DFT-HSE06 gives C11H6Cl2FN in P-1, no. 2 a calculated minimum direct band gap of 4.45 eV and a calculated band gap with SOC of 4.20 eV. DFT-r2SCAN gives Ni13Dy4C4 in Cmmm, no. 65 a R at λ = 450 nm of 49 %, a R at λ = 550 nm of 51 %, a R at λ = 633 nm of 55 % and a R at λ = 650 nm of 54 %. DFT-r2SCAN predicts that Zr4C2Bi in R-3m has an orbital-resolved DOS at E_F for Zr 4d (eV⁻¹ per Zr atom) of 0.55, an orbital-resolved DOS at E_F for C 2p (eV⁻¹ per C atom) of 0.089, an orbital-resolved DOS at E_F for Bi 6s (eV⁻¹ per Bi atom) of 0.029 and an orbital-resolved DOS at E_F for Bi 6p (eV⁻¹ per Bi atom) of 0.37. DFT-r2SCAN predicts that Fe2Pt in Immm has an ε_2 at 3 eV excluding the intraband (Drude) term of 15 and an ε_2 at 5 eV excluding the intraband (Drude) term of 6.9. r2SCAN+rVV10 gives AuS in C2/m, no. 12 an effective mass of holes at 3° to the a-axis of 0.35 mₑ, an effective hole mass parallel to b of 0.44 mₑ and a m_h* (3° from c*) of 1.8 mₑ. DFT-r2SCAN predicts that AuSc4C2As in P-6m2, no. 187 has an avg. Bader vol. (Sc) of 10.2 Å3, an avg. Bader vol. (Au) of 28.3 Å3, an avg. Bader vol. (C) of 18.3 Å3 and an avg. Bader vol. (As) of 26.7 Å3. DFT-r2SCAN gives PtRh2Y3 in P4/mmm, no. 123 an orbital-resolved DOS at E_F for Y 4d (eV⁻¹ per Y atom) of 0.40, an orbital-resolved DOS at E_F for Rh 4d (eV⁻¹ per Rh atom) of 0.48 and an orbital-resolved DOS at E_F for Pt 5d (eV⁻¹ per Pt atom) of 0.22. DFT-r2SCAN gives SnGa2Ag8 in Imm2, no. 44 an ε′(633 nm) of -9.6 and an imaginary permittivity ε″ at 633 nm of 10.